[r²SCAN] tetragonal Al₂Mo₃TaTi₄ (P4mm): calculated electronic band gap = 0.00 eV
[optB86b-vdW] tetragonal Zn₂GeSiN₄ (I4̄2m): calculated electronic band gap = 1.73 eV
[r2SCANh] tetragonal SrB₂C₂ (I4/mcm), on the lattice of CaB2C2: calculated electronic band gap = 0.76 eV
[LDA] Cs2Au2Zn2TeSe3 (Cm): calculated electronic band gap = 1.56 eV
[HSE06] Mo4SnGeC2 (P-6m2), on the lattice of Mo4AlGeC2: calculated electronic band gap = 0.00 eV
[PBEsol] Sc4LiCu (Cmmm): calculated electronic band gap = 0.00 eV
[DD-r2SCANH] RbK2NbO4 (I-42m): calculated electronic band gap = 7.37 eV
[CAM-B3LYP] tetragonal Bi₃O₄Cl (P4/mmm): calculated electronic band gap = 4.73 eV; vs lab value: Bi3O4Cl (phase not stated): band gap 2.8 eV
[HSE06] tetragonal ordered Sn₀.₅Si₀.₅O₂ (I4̄), at 2.5 GPa: calculated electronic band gap = 5.25 eV
[GW (G₀W₀@HSE06)] cubic BiAgSrBa (F4̄3m): calculated electronic band gap = 0.40 eV
[PBEsol] CsRbAu2Te2Se4 (C2) (remark: doubtful: two programs disagree under PBEsol): calculated electronic band gap = 0.55 eV
[HSE06] tetragonal AgZr₂Si (P4/mmm), on the lattice of Zr2AgAl: calculated electronic band gap = 0.00 eV
[optB88-vdW] triclinic V₅NbHf₂S₁₂ (P1), +1.2% biaxial strain in the (001) plane: calculated electronic band gap = 0.52 eV
[evGW0@r2SCAN] orthorhombic NaCN (Pnma): calculated electronic band gap = 10.94 eV
[HISS] CuCd2InS4 (I-42m): calculated electronic band gap = 2.11 eV
[evGW@r2SCAN] trigonal Be₂Sn₂SSe₃ (P3m1): calculated electronic band gap = 0.81 eV
[HSE06] tetragonal CuFeN (P4/nmm), at 8 GPa: calculated electronic band gap = 0.00 eV
[HSE06] Ti3Mg5 (Pmmm) (remark: doubtful: it relaxed to a cell whose proportions differ from the given one's by over 8%): calculated electronic band gap = 0.00 eV
[TM] orthorhombic NbTiN₂ (Pmm2): calculated electronic band gap = 0.00 eV
[DD-r2SCANH] rhombohedral CaHOF (R3m): calculated electronic band gap = 9.63 eV
[HSE12s] cubic Al₂PtNi (Fm3̄m): calculated electronic band gap = 0.00 eV
[HSE06] orthorhombic PbNb₃ (Cmcm): calculated electronic band gap = 0.00 eV; vs lab value: PbNb3 (A15, Pm-3n): band gap 0 eV (a metal, no gap)
[r²SCAN] tetragonal AgCu₃Cl₄ (I4̄2m), -1.6% biaxial strain in the (001) plane: calculated electronic band gap = 0.77 eV
[DD-RSH-CAM] NaYSeTe (R3m): calculated electronic band gap = 2.25 eV
[HSE06] trigonal ZrInNaF₆ (P312): calculated electronic band gap = 5.64 eV
[GW (G₀W₀@HSE06)] monoclinic ZrMgK₂S₄ (P2/m): calculated electronic band gap = 2.90 eV
[r²SCAN] monoclinic PtCoSe₄ (P2/m), +3% uniaxial strain along [010], other dimensions held: calculated electronic band gap = 0.00 eV
[HISS] GeZr3C3Sn (Amm2): calculated electronic band gap = 0.00 eV
[HSE06] LaY2Rh3C6 (C2): calculated electronic band gap = 0.00 eV
[WC] AlB2PAs2 (Imm2), +1% uniaxial strain along [010]: calculated electronic band gap = 0.59 eV
[MS2] trigonal Al₃Ga₃P₄As₂ (P3m1): calculated electronic band gap = 1.78 eV
[LDA] TaWSi2 (Amm2): calculated electronic band gap = 0.00 eV